Task: estimate the transition-state theory on optB88-vdW//r2SCAN+rVV10 result for H2O adsorbed on a full inhibitor layer of 1-hexyne (bound by BuCCH → C6H9* + ½ H2; 6.3 per nm²) on bare ruthenium(0001) (1.57 nm² of surface per supercell) (remark: r2SCAN+rVV10 missed its lab check on layers' densities and losses).
Answer: Ea(molecular desorption, 250 °C) in the Arrhenius rate law 0.06 eV, log10 of the rate constant for non-dissociative desorption in s⁻¹ at 150 °C 12.4, log10 of the rate constant for non-dissociative desorption in s⁻¹ at 250 °C 12.6, log10 of the rate constant for non-dissociative desorption in s⁻¹ at 350 °C 12.7 and log10 of the rate constant for non-dissociative desorption in s⁻¹ at 450 °C 12.7